Calculated properties

With HSE06-D3//r²SCAN+rVV10, we obtain for atomic H adsorbed on Ge(100)-(2×1), with one SH and one H on each dimer, and every SH on the same side of the row (coverage 0.78 per nm²) (remark: not checked against measurements; a bond of the surface opens) an E_ads (negative for stable adsorption) of -1.46 eV and a ΔE_ads relative to ½ H₂(g) of 0.80 eV.

Calculations on Sn(NMe2)4 adsorbed on amorphous Si3N4 with 4.3 NH2 and 4.3 NH per nm² (coverage 0.86 per nm², intact) with RPBE-D3//r²SCAN+rVV10 (remark: not checked against measurements; partly dissociated, with a bond stretched by over 18%; one small patch, and a learned potential made the glass; the surface is metastable, as it has a lower form; a bond of the surface opens) yield an E_ads (negative for stable adsorption) of -1.71 eV.

With r²SCAN+rVV10, we obtain for F adatom on clean GaSb(110) (coverage 0.63 per nm²) (remark: this method missed its lab check; a self-trapped state could be lower; the gap nearly closes, so it's sensitive to the cell and method) an E_ads (negative for stable adsorption) of -4.02 eV and a ΔE_ads relative to ½ F₂(g) of -3.16 eV.

With ωB97M-V//r²SCAN+rVV10, we obtain for AlEt2Cl adsorbed on α-cristobalite SiO2(101) with 4.9 single silanols per nm² (coverage 0.61 per nm², intact) (remark: the same calculation in r2SCAN+rVV10 missed its lab check; counts from the monomer, though the vapour can be largely dimers) an E_ads (negative for stable adsorption) of -1.53 eV.

Calculations on MoO2F2 adsorbed on Mo(111) with r²SCAN+rVV10//rev-vdW-DF2 (remark: the same calculation in rev-vdW-DF2 missed its lab check) yield an adsorption energy (negative values indicate binding) of -6.21 eV and a formation energy w.r.t. Mo(s) + HF(g) + H₂O(g) + H₂(g) of -6.44 eV.

Calculations on adsorption system of RuO₄ on hydroxylated ZrO₂(1̄11) (monoclinic phase), 4.5 bridging OH nm^-2 (coverage 0.75 per nm², intact) with RPA+rSE@PBEsol//r²SCAN+rVV10 (remark: not checked against measurements; a bond of the surface opens) yield an E_ads (negative for stable adsorption) of -1.52 eV.

With HSE06-D3//r²SCAN+rVV10, we obtain for acetone adsorbed on bare monoclinic HfO2(-111) (coverage 0.76 per nm², intact) (remark: a bond of the surface opens) an E_ads (negative for stable adsorption) of -1.79 eV.

Calculations on SO₂ adsorbed on the clean RuAl(110) surface (coverage 1.00 per nm², intact) with r²SCAN+rVV10 (remark: this method missed its lab check) yield an E_ads (negative for stable adsorption) of -2.59 eV.

With rev-vdW-DF2, we obtain for H2 adsorbed on bare CoSi2(111), ending in a Si-Co-Si trilayer (coverage 0.91 per nm², intact) (remark: not checked against measurements; at best metastable, as a reacted form is lower in r2SCAN+rVV10) an E_ads (negative for stable adsorption) of -0.05 eV.

Calculations on WOCl4 adsorbed on W(110) with RPBE//rev-vdW-DF2 (remark: the same calculation in rev-vdW-DF2 missed its lab check; some starts fell apart, so it may be short-lived) yield an adsorption energy (negative values indicate binding) of -2.70 eV and a formation energy w.r.t. W(s) + HCl(g) + H₂O(g) + H₂(g) of -3.92 eV.

Calculations on benzotriazole adsorbed on bare TiN(100) (coverage 0.86 per nm², intact) with vdW-DF2 (remark: the same calculation in r2SCAN+rVV10 missed its lab check) yield an E_ads (negative for stable adsorption) of -1.29 eV.

With HSE06-D3//r²SCAN+rVV10, we obtain for WCl₅-adsorbed hydroxylated anatase TiO₂ (001) surface, 4.7 terminal OH groups/nm² (coverage 0.78 per nm², intact) (remark: not checked against measurements; the real surface's reconstruction is left out; a bond of the surface opens) an E_ads (negative for stable adsorption) of -2.32 eV.

With HSE06-D3//r²SCAN+rVV10, we obtain for SiMe3(NMe2) adsorbed on a free monolayer of WSe2 (coverage 0.66 per nm², intact) (remark: not checked against measurements) an E_ads (negative for stable adsorption) of -0.82 eV.

With RPBE, we obtain for NH adsorbed on the clean NiAl(110) surface (coverage 1.08 per nm², intact) (remark: the same calculation in r2SCAN+rVV10 missed its lab check) an E_ads (negative for stable adsorption) of -4.29 eV.

Calculations on H2 adsorbed on Al-terminated θ-CuAl2(001) precovered with 15.7 Al per nm² (1.46 nm² cell) with r²SCAN+rVV10//rev-vdW-DF2 (remark: the same calculation in rev-vdW-DF2 missed its lab check on clean surfaces; a stray imaginary mode, so a lower structure may lie near) yield an adsorption energy (negative values indicate binding) of -0.04 eV and an adsorption energy penalty vs. the clean surface (positive = weaker binding) of 0.01 eV.

Calculations on Si(NCO)₄ adsorbed on the clean Cu(111) surface (coverage 1.14 per nm², intact) with r²SCAN+rVV10 (remark: this method missed its lab check) yield an E_ads (negative for stable adsorption) of -0.80 eV.

Calculations on SiH₃ on clean α-Al₂O₃(0001) (coverage 0.73 per nm², intact) with r²SCAN+rVV10 (remark: not checked against measurements; at best metastable, as a reacted form is lower in r2SCAN+rVV10) yield an E_ads (negative for stable adsorption) of -1.02 eV.

With r²SCAN+rVV10, we obtain for AlEt3 adsorbed on bare amorphous InGaZnO4 (coverage 0.86 per nm², intact) (remark: not checked against measurements; one small patch, and a learned potential made the glass; counts from the monomer, though the vapour can be largely dimers; at best metastable, as a reacted form is lower in r2SCAN+rVV10) an E_ads (negative for stable adsorption) of -2.79 eV.

With optB88-vdW//rev-vdW-DF2, we obtain for AlH2(CH3CH(CH3)O) adsorbed on Al-terminated γ-TiAl(110) (remark: the same calculation in rev-vdW-DF2 missed its lab check; some starts fell apart, so it may be short-lived) an adsorption energy (negative values indicate binding) of -2.39 eV and a formation energy w.r.t. Al(s) + CH₄(g) + H₂O(g) + H₂(g) of -0.43 eV.

With r²SCAN+rVV10, we obtain for TiCl₄ adsorbed on Si₀.₅Ge₀.₅(100) terminated by OH at every dimer Si and H at every dimer Ge, on alternating sides of the row (coverage 0.82 per nm², intact) (remark: not checked against measurements; one random arrangement of the alloy) an E_ads (negative for stable adsorption) of -0.89 eV.

With optB88-vdW//rev-vdW-DF2, we obtain for Ru(PhEt)(chd) adsorbed on Ru(0001) precovered with 7.5 NH per nm² (1.59 nm² cell, PhEt: ethylbenzene, chd: 1,3-cyclohexadiene) (remark: the same calculation in rev-vdW-DF2 missed its lab check on clean surfaces) an adsorption energy (negative values indicate binding) of -1.21 eV.

Calculations on aniline adsorbed on fluorinated bixbyite Y2O3(111), with 3.1 bridging F per nm² (coverage 0.52 per nm², intact) with ωB97M-V//r²SCAN+rVV10 (remark: not checked against measurements) yield an E_ads (negative for stable adsorption) of -1.86 eV.

With optB88-vdW//rev-vdW-DF2, we obtain for SiBr₂Cl₂/Mo₅Si₃(110) (Si-terminated) (remark: the same calculation in rev-vdW-DF2 missed its lab check) an adsorption energy (negative values indicate binding) of -0.59 eV and a reaction energy of formation from gaseous HCl, SiH₄, HBr and H₂ of -3.75 eV.

With r²SCAN+rVV10//rev-vdW-DF2, we obtain for Pt(acac)2/Pt(111) (acac: acetylacetonate) (remark: the same calculation in rev-vdW-DF2 missed its lab check) an adsorption energy (negative values indicate binding) of -3.20 eV and a formation energy w.r.t. Pt(s) + CH₄(g) + H₂O(g) + H₂(g) of 10.54 eV.

With rev-vdW-DF2//r²SCAN+rVV10, we obtain for ZnEt2 adsorbed on bare GaN(10-10) (coverage 0.55 per nm², intact) (remark: not checked against measurements; at best metastable, as a reacted form is lower in r2SCAN+rVV10) an E_ads (negative for stable adsorption) of -1.23 eV.

Calculations on HfCp2Cl2 adsorbed on Si(100)-(2×1), with one OH and one H on each dimer, and every OH on the same side of the row (coverage 0.85 per nm², intact) with ωB97M-V//r²SCAN+rVV10 (remark: not checked against measurements) yield an E_ads (negative for stable adsorption) of -0.96 eV.

Calculations on Si-terminated PtSi(011) with adsorbed cyclo[C(CH₃)(SiI₃)CHCHCHCH] (axes b < a < c) with optB88-vdW//rev-vdW-DF2 (remark: the same calculation in rev-vdW-DF2 missed its lab check) yield an adsorption energy (negative values indicate binding) of -1.90 eV and a reaction energy of formation from gaseous CH₄, SiH₄, HI and H₂ of 2.39 eV.

Calculations on CH2NH adsorbed on Ru/Si-terminated CsCl-type RuSi(110) with rev-vdW-DF2 (remark: this method missed its lab check) yield an adsorption energy (negative values indicate binding) of -1.26 eV and an energy of formation from CH₄(g), NH₃(g) and H₂(g) of 1.15 eV.

With rev-vdW-DF2//r²SCAN+rVV10, we obtain for BuOH adsorbed on amorphous Si2N2O with 1.7 NH2, 3.4 OH and 3.4 NH per nm² (coverage 0.85 per nm², intact) (remark: not checked against measurements; one small patch, and a learned potential made the glass; the surface is metastable, as it has a lower form) an E_ads (negative for stable adsorption) of -1.06 eV.

With optB88-vdW//rev-vdW-DF2, we obtain for adsorbed NH₃ on silicon-terminated MoSi₂(101̄1) (hexagonal polymorph) (remark: the same calculation in rev-vdW-DF2 missed its lab check) an adsorption energy (negative values indicate binding) of -0.91 eV.

Calculations on SiMe3(OMe) adsorbed on bare β-Mo2N(001) (coverage 0.69 per nm², intact) with r²SCAN+rVV10 (remark: this method missed its lab check; the surface is metastable, as it has a lower form) yield an E_ads (negative for stable adsorption) of -1.29 eV.

Calculations on Zr(NEtMe)4 adsorbed on bare β-Ga2O3(010) (coverage 0.49 per nm², intact) with ωB97M-V//r²SCAN+rVV10 (remark: not checked against measurements; partly dissociated, with a bond stretched by over 18%; the surface is metastable, as it has a lower form; a bond of the surface opens) yield an E_ads (negative for stable adsorption) of -6.12 eV.